Simulation summary

TaRhCo [No. 194], under biaxial strain of +3% in the (0001) plane, other dimensions fixed; HSE (remark: without LO-TO splitting); highest optical phonon frequency at Γ 244 cm^-1